First-principles data

Crystal	Symmetry	Case	Functional	EA [eV]
Cs2CaClI3	Immm	(100) surface, 10.7 Å film	HSE06	1.44